Simulation summary

1. La₃Co₂Ga₃ (C2/m, No. 12): r2SCAN bulk modulus 66 GPa
2. Ca11Zn(O2)6F12 (P1): r2SCAN bulk modulus 92 GPa
3. perovskite YCrO₃: r2SCAN+U bulk modulus 207 GPa [observed: bulk modulus = 208.4 GPa]
4. K₃In₂Te₄ (Pnnm, No. 58): r2SCAN+rVV10 bulk modulus 19 GPa
5. Y₃Zn₇Ga₄ (C2/m, No. 12): r2SCAN bulk modulus 86 GPa
6. Rh3Si4 (Pnma): r2SCAN bulk modulus 196 GPa
7. TiAu₄ (I4/m, No. 87): r2SCAN bulk modulus 158 GPa
8. Zr₇TcO₁₆ (P1, No. 1): r2SCAN bulk modulus 156 GPa
9. Mg₈ZnN₆ (P6₃/mcm, No. 193): r2SCAN bulk modulus 121 GPa
10. Bi2CdTiO6 (R3): r2SCAN bulk modulus 91 GPa
11. Sc2Nb3Ge3 (Amm2): r2SCAN+rVV10 bulk modulus 143 GPa
12. Ac2S3 (Pnma): r2SCAN bulk modulus 68 GPa
13. BaRhAs (P2₁3, No. 198): r2SCAN+rVV10 bulk modulus 80 GPa
14. SrAu5Cd (I-4m2): r2SCAN bulk modulus 98 GPa
15. ZnGaAsS (R3m, No. 160): r2SCAN bulk modulus 74 GPa
16. GdIr₃B₂ (P6/mmm, No. 191): r2SCAN bulk modulus 263 GPa